compound	symmetry	system	method	remark	result
In1 N4 Sc2 Y1	Pmm2	-2% isotropic strain within the (001) plane	PET-OMAD-S (machine-learned potential)	-	strain-induced change in total energy 12.27 meV per atom; average in-plane stress (tensile positive) -8.214 GPa
Ba1 Nb3 O9 Sr2	P4/mmm	+2.4% biaxial (110) strain at constant perpendicular cell length	PBEsol	doubtful	strain-induced change in total energy 18.49 meV per atom
trigonal Te	P3121	-1.6% isotropic strain within the (0001) plane	r2SCAN+D3(BJ)	-	strain-induced change in total energy 1.670 meV per atom; average in-plane stress (tensile positive) -0.457 GPa
MgLa2Ge2	P4/mbm	-1% uniaxial strain along [110]	PET-OMat-S (machine-learned potential)	-	strain-induced change in total energy 0.697 meV per atom; stress along the uniaxial loading direction (positive for tension) -0.803 GPa